Calculated properties

Calculations on Ag_Sr in strontium dialuminate in C2/c, no. 15 (1 in 4) with r²SCAN yield a net spin moment of the cell of 1 μB and a largest spin moment on one atom of 0.467 μB.
Calculations on a neutral Ti vacancy (site 3 of 5) in Ti5Pt4NiGe5 in Cm (45-atom cell) with r²SCAN yield a net spin moment of the cell of 2 μB and a largest spin moment on one atom of 0.143 μB.